Calculated properties

At the PBEsol with a finer k-mesh on r2SCAN+rVV10 geometries level, a shorted capacitor of wurtzite AlN (0001) between Re(0001) electrodes (8 cation planes thick, hcp Re strained to fit the film, abrupt single-domain model) (remark: the same calculation in HSE06 missed its lab check) shows an electron barrier (interface that the polarization points away from) of 2.10 eV, an electron barrier (interface that the polarization points toward) of 2.40 eV, a hole barrier (interface that the polarization points away from) of 2.13 eV and a hole barrier (interface that the polarization points toward) of 1.83 eV.
At the TASK on r2SCAN+rVV10 geometries level, a shorted capacitor of polar (Pca21) Hf0.5Zr0.5O2 (001) between Ti-ended TiN(111) electrodes (8 cation planes thick, ordered alloy, rock-salt TiN strained to fit the film, abrupt single-domain model, polarization counted from cubic fluorite, with Ti in place of all the outermost cations at its top interface, polarized away from the top interface) (remark: the same calculation in HSE06 missed its lab check; the film became distorted at an interface) shows an electron barrier (interface that the polarization points away from) of 1.54 eV, an electron barrier (interface that the polarization points toward) of 0.62 eV, a hole barrier (interface that the polarization points away from) of 3.76 eV and a hole barrier (interface that the polarization points toward) of 4.68 eV.